First-principles data

At the HLE17 level, ScBi2InO6 [R3] shows a direction-averaged hole mass m_h (harmonic mean) of 3.318 mₑ.
At the LDA level, ordered Sn0.4Ge0.6S0.4Se0.6 [R3m, #160] (under 1 GPa) (remark: doubtful: the gap is so narrow that the bands may be crossed or inverted) shows a theoretical minimum direct energy gap of 0.233 eV.
According to GW (G0W0 from HSE06), Al2CdTe4 [P-42m, #111] has a theoretical band-gap energy of 2.62 eV.
According to GGA-PBEsol, InPt2Mg [I4/mmm, #139] (+1.5% equibiaxial strain in (001)) has a density of states within about 0.2 eV of the Fermi energy of 0.332 states/eV per atom, an average Fermi velocity of 7.935 10⁵ m/s, a total energy per atom referenced to zero strain of 4.639 meV per atom and a mean in-plane stress σ_∥ (positive = tensile) of 2.743 GPa.
According to GGA-PBEsol, AlNb2Hf [P4/mmm, #123] (at the lattice parameters of TaNb2Al) has a basal-plane resistivity scaling figure of merit (ρ_0λ) of 10.36 10⁻¹⁶ Ω m² and a c-axis resistivity scaling figure of merit (ρ_0λ) of 8.977 10⁻¹⁶ Ω m².
According to r²SCAN, ordered In0.75Ga0.25As0.25P0.75 [Pm, #6] has an atomic volume of 24.9 Å3/atom.
At the rigid-ion Morse (force field) level, Mg3ZnO4 [Pm-3m] (-4.5% uniaxial strain along [111]) shows an atomic volume of 9.2 Å3/atom.
According to r2SCAN+SOC, SrAg2Cu [R3m] has an atomic volume of 23.4 Å3/atom.
According to GGA-PBEsol, NaRaSF [P4/nmm, #129] has an atomic volume of 23.3 Å3/atom.
At the LDA level, ordered Cd0.6Hg0.4Se [I-4m2, #119] (uniaxial strain ε = +2% along [100]) shows an atomic volume of 27.9 Å3/atom.
At the GGA-PBEsol level, Ti6BSi2 [P-62m] shows a bulk resistivity at room temperature of 28.8 μΩ·cm.
At the OFR2 level, LiAu3Hf2 [P4mm, #99] shows a density of states within about 0.2 eV of the Fermi energy of 0.531 states/eV per atom.